Calculated properties

1. NH₃(ads) on bare cubic-phase TaN(100), distorted, intact molecule, surface coverage 0.65 nm^-2: vdW-DF2 (remark: the thin slab distorts; the surface is metastable, as it has a lower form) shortest N(adsorbate)-Ta(surface) bond length 2.34 Å